DFT results

Crystal	Space group	Case	Functional	Remark	Result	measured
wurtzite CdS	P63mc, No. 186	+1% [1-100] uniaxial strain, lateral dimensions fixed	DFT (PBEsol)	-	reciprocal of the direction-averaged inverse hole effective mass 0.335 m0; E_strained − E_unstrained 0.416 meV atom⁻¹; uniaxial stress σ (positive in tension) 0.856 GPa	unstrained CdS (P63mc): hole mass 0.8 m_e (density-of-states)
RbMgAgTe2	I-4m2, No. 119	-	TM	doubtful	reciprocal of the direction-averaged inverse hole effective mass 0.960 m0	-
AuTaF6	P42/mcm, No. 132	-	DFT (PBEsol)	doubtful	reciprocal of the direction-averaged inverse hole effective mass 2.188 m0	-
C10H5Cl2NO2	P-1, No. 2	3 GPa	DFT-LDA	-	reciprocal of the direction-averaged inverse hole effective mass 4.216 m0	-